Simulation summary

Compound, Symmetry, Case, Method, Remark, Result
HfTaC2, R-3m, "Cl substituting for C, 7.14% Cl doping", LDA, -, density of states within about 0.4 eV of the Fermi energy 0.246 states/eV per atom
Mo2Te3S, Cm, "ultrathin sheet, 3-layer slab", HSE06@PBE, -, calculated energy band gap 0.80 eV
Mn3Ni6InGa2, P-3m1, -, PET-OMat-S (machine-learned potential), -, C11 252.7 GPa; C12 111.8 GPa; C13 85.17 GPa; C33 260.3 GPa; C44 32.46 GPa
Zr4C3N (11-20), R-3m, 6.6 Å thick, PET-OMAD-S (machine-learned potential), -, surface energy γ 3.21 J m⁻²
CdIn4As4S (11-20), R3m, 4.3 Å thick, PBE, -, mean nearest-neighbour (NN) spacing 2.575 Å; slab thickness between the outermost nuclei 2.857 Å; minimum interatomic distance 2.479 Å
BaSrHf2O6, Cmmm, "Fe substituting for Hf, 12.5% Fe doping", PBEsol, -, calculated energy of the lowest unoccupied state relative to the highest occupied state 0.150 eV
In3Al3AsP2Bi3, Cm, -, PBEsol, doubtful: it includes the strain energy of another functional's geometry, formation energy referenced to the R3m phases of InAlAsBi and InAlPBi -0.550 meV/atom
ZnTe, -, "(10-10) slab, approximately 11 Å thick, with Se on the outermost Te sites", PBE+D3, -, EA 3.60 eV
In3As2Sb, Cm, "Cd substituting for In (site 4 of 6), 16.7% Cd doping", PBE, -, unit-cell edge length a 23.47 Å; unit cell dimension b 4.419 Å; c-axis lattice parameter 7.754 Å; average distance from the dopant site to its 4 nearest neighbors 2.725 Å; ΔV_atom/V_atom -0.885 %
GeSi2C2Sn (11-20), P3m1, 7.1 Å thick, PBE, -, mean nearest-neighbour (NN) spacing 1.982 Å; slab thickness between the outermost nuclei 6.931 Å; minimum interatomic distance 1.793 Å
Ta2W2GeSi7, Cm, -, MACE-MPA-0 (machine-learned potential), -, VRH shear modulus G 153.9 GPa; Hill Young's modulus EH 380.0 GPa; Voigt-Reuss-Hill Poisson ratio ν_VRH 0.234
VW2N3, P-6m2, "neutral W antisite on the vanadium site, 24-atom host supercell, chemical potentials taken from the elemental phases", PBEsol, -, E_f 2.34 eV
MgSn3O4, Pmm2, "ultrathin sheet, 2-layer slab", MACE-MPA-0+D3(BJ) (machine-learned potential), -, cleaving energy 0.60 J m⁻²
vacancy-ordered double perovskite Rb2WCl6, Fm-3m, "(111) surface, 11.4 Å film", r²SCAN+rVV10, -, density of states within about 0.2 eV of the Fermi energy 1.266 states/eV per atom
Al2Ga2CO4, Cc, -, MACE-MPA-0 (machine-learned potential), -, aggregate shear-wave velocity VS 3.609 km s⁻¹; Debye temperature derived from elastic moduli 506.3 K
Ni3Al4, C2/m, -, EAM (force field), -, VRH shear modulus G 42.03 GPa; Hill Young's modulus EH 114.2 GPa; Voigt-Reuss-Hill Poisson ratio ν_VRH 0.359; polycrystalline P-wave velocity 6.272 km s⁻¹; aggregate shear-wave velocity VS 2.945 km s⁻¹; Debye temperature derived from elastic moduli 410.4 K